Simulation summary

hafnium dioxide (Pca2_1), complex of substitutional tantalum on the hafnium site and substitutional aluminum on the hafnium site (Ta_Hf–Al_Hf); PBE0 (remark: some electrons of Al_Hf–Ta_Hf(-4) may be the host's own; Al_Hf–Ta_Hf(-4) may not be converged; some electrons of Ta_Hf(-3) may be the host's own); binding energy (energy cost of separating the pair) for Al_Hf⁻ + Ta_Hf³⁻ ⇌ (Al_Hf-Ta_Hf)⁴⁻ -0.14 eV
CdSiAs0.75P1.25 (I-42d), disordered solid solution; r²SCAN; mixing energy 5.1 meV/atom; alloy interaction parameter 0.044 eV per shared site; ρ 4.40 g cm⁻³; relative volume deviation from Vegard's law -0.1 %
antiperovskite manganese copper nitride, Ba as a dilute alloying solute; r²SCAN (remark: it replaces Mn; with a chemical potential of -0.18 eV for the replaced atom); ΔH_sol (elemental solute reference) 4.20 eV
Ba2CaBi2 (Cmc2_1), calcium vacancy defect (Vac_Ca); r2SCAN+rVV10 with HSE06 band edges; no. of unpaired electrons for defect charge -1 1; no. of unpaired electrons for defect charge -2 0.00
InPS4 (I-4), substitutional fluorine on the sulfur site (F_S); r2SCAN with HSE06 band edges; trap level E_t − E_v (+/−) 2.06 eV; trap depth E_c − E_t (+/−) 1.43 eV
ordered Hg0.25Zn0.75Te (110) surface (Pmn2_1), terminated by HgTe over ZnTe, from the bulk band edges; r2SCAN+rVV10; VBM depth below vacuum 5.2 eV
Ca2Zn3Ga4Ge (P-4m2), (100) surface, ending in CaZn2Ga2 over CaZnGa2Ge; r²SCAN; vacuum work function 3.9 eV
C10H8N6Se2Zn (130) surface (Cmce), terminated by H over HSe, C2H (out of C4H2N), N, C, C2HN (out of C4H2N), H, N, Zn, N and HSe; r2SCAN+rVV10; γ_surf 0.2 J m-2